Computed values

a collision-limit estimate on CCSD(T)//PBE0-D3(BJ) predicts that the gas-phase reaction GaH2Cl → GaH2 + Cl (remark: not checked against measurements) has a log10 of an upper bound on the high-pressure rate constant in s⁻¹ at 200 °C of -32.5, a log10 of an upper bound on the high-pressure rate constant in s⁻¹ at 300 °C of -24.0 and a log10 of an upper bound on the high-pressure rate constant in s⁻¹ at 400 °C of -18.0. a collision-limit estimate on ωB97M-V//PBE0-D3(BJ) predicts that the gas-phase reaction PdCp2 → PdCp + Cp (remark: not checked against measurements; unsure, as CCSD(T) disagrees; a ground state's spin is unsure; a structure keeps a stray imaginary mode) has a log10 of an upper bound on the high-pressure rate constant in s⁻¹ at 200 °C of -5.7, a log10 of an upper bound on the high-pressure rate constant in s⁻¹ at 300 °C of -1.2 and a log10 of an upper bound on the high-pressure rate constant in s⁻¹ at 400 °C of 1.9. a collision-limit estimate on ωB97M-V//PBE0-D3(BJ) gives the gas-phase reaction PMe2(OMe) → PMe2 + OMe (remark: not checked against measurements) a log10 of an upper bound on the high-pressure rate constant in s⁻¹ at 200 °C of -20.2, a log10 of an upper bound on the high-pressure rate constant in s⁻¹ at 300 °C of -13.5 and a log10 of an upper bound on the high-pressure rate constant in s⁻¹ at 400 °C of -8.7. a collision-limit estimate on r2SCAN-D4//PBE0-D3(BJ) predicts that the gas-phase reaction SiF2Cl2 → SiFCl2 + F (remark: not checked against measurements) has a log10 of an upper bound on the high-pressure rate constant in s⁻¹ at 200 °C of -52.6, a log10 of an upper bound on the high-pressure rate constant in s⁻¹ at 300 °C of -40.3 and a log10 of an upper bound on the high-pressure rate constant in s⁻¹ at 400 °C of -31.7. a collision-limit estimate on ωB97M-V//PBE0-D3(BJ) predicts that the gas-phase reaction [Ga(NH2)]2 → 2 Ga(NH2) (remark: not checked against measurements) has a log10 of an upper bound on the high-pressure rate constant in s⁻¹ at 200 °C of 9.4, a log10 of an upper bound on the high-pressure rate constant in s⁻¹ at 300 °C of 10.9 and a log10 of an upper bound on the high-pressure rate constant in s⁻¹ at 400 °C of 11.9. a collision-limit estimate on CCSD(T)//PBE0-D3(BJ) gives the gas-phase reaction Si(OEt)4 → Si(OEt)3 + OEt (remark: not checked against measurements) a log10 of an upper bound on the high-pressure rate constant in s⁻¹ at 200 °C of -36.4, a log10 of an upper bound on the high-pressure rate constant in s⁻¹ at 300 °C of -26.2 and a log10 of an upper bound on the high-pressure rate constant in s⁻¹ at 400 °C of -19.1. a collision-limit estimate on ωB97M(2)//PBE0-D3(BJ) gives the gas-phase reaction Ti(OMe)3(OiPr) → Ti(OMe)2(OiPr) + OMe (remark: not checked against measurements) a log10 of an upper bound on the high-pressure rate constant in s⁻¹ at 200 °C of -23.2, a log10 of an upper bound on the high-pressure rate constant in s⁻¹ at 300 °C of -15.6 and a log10 of an upper bound on the high-pressure rate constant in s⁻¹ at 400 °C of -10.3. a collision-limit estimate on ωB97M-V//PBE0-D3(BJ) gives the gas-phase reaction Si(NEtMe)4 → Si(NEtMe)3 + NEtMe (remark: not checked against measurements) a log10 of an upper bound on the high-pressure rate constant in s⁻¹ at 200 °C of -25.6, a log10 of an upper bound on the high-pressure rate constant in s⁻¹ at 300 °C of -17.5 and a log10 of an upper bound on the high-pressure rate constant in s⁻¹ at 400 °C of -11.8. a collision-limit estimate on CCSD(T)//PBE0-D3(BJ) predicts that the gas-phase reaction Hf(CF3)(NMe2)3 → Hf(CF3)(NMe2)2 + NMe2 (remark: not checked against measurements; a species has a lower, rearranged form) has a log10 of an upper bound on the high-pressure rate constant in s⁻¹ at 200 °C of -26.4, a log10 of an upper bound on the high-pressure rate constant in s⁻¹ at 300 °C of -18.2 and a log10 of an upper bound on the high-pressure rate constant in s⁻¹ at 400 °C of -12.5. a collision-limit estimate on CCSD(T)//PBE0-D3(BJ) predicts that the gas-phase reaction LaCl2(OMe) → LaCl2 + OMe (remark: not checked against measurements) has a log10 of an upper bound on the high-pressure rate constant in s⁻¹ at 200 °C of -36.3, a log10 of an upper bound on the high-pressure rate constant in s⁻¹ at 300 °C of -26.8 and a log10 of an upper bound on the high-pressure rate constant in s⁻¹ at 400 °C of -20.2. a collision-limit estimate on CCSD(T)//PBE0-D3(BJ) predicts that the gas-phase reaction TiCl3(OiPr) → TiCl3 + OiPr (remark: not checked against measurements) has a log10 of an upper bound on the high-pressure rate constant in s⁻¹ at 200 °C of -27.6, a log10 of an upper bound on the high-pressure rate constant in s⁻¹ at 300 °C of -19.4 and a log10 of an upper bound on the high-pressure rate constant in s⁻¹ at 400 °C of -13.7. a collision-limit estimate on ωB97M(2)//PBE0-D3(BJ) predicts that the gas-phase reaction ReEt(CO)5 → Re(CO)5 + Et (remark: not checked against measurements) has a log10 of an upper bound on the high-pressure rate constant in s⁻¹ at 200 °C of -6.4, a log10 of an upper bound on the high-pressure rate constant in s⁻¹ at 300 °C of -1.9 and a log10 of an upper bound on the high-pressure rate constant in s⁻¹ at 400 °C of 1.2.